{"compound": "cubic SrTiO3 (Pm-3m) doped with Ce on 6.25% of the Ti sites (1.0×10²¹ cm⁻³)", "system": "periodic array of neutral dopants, at the undoped r2SCAN lattice, no spin-orbit coupling", "method": "LAK on r2SCAN geometries", "remark": "not checked against measurements; forms that distort the whole host were lower", "mean energy of the Ce f level in the conduction band (above the valence band edge) [eV]": 3.62, "bottom of the Ce f level in the conduction band (above the valence band edge) [eV]": 3.03, "top of the Ce f level in the conduction band (above the valence band edge) [eV]": 4.15, "filling of the Ce f level in the conduction band [%]": 0.0, "share on Ce of the Ce f level in the conduction band [%]": 59}